Simulation summary

r2SCAN+rVV10 run on orthorhombic BiZnO2I (Amm2, No. 38) finished: formation energy = -1.21 eV per atom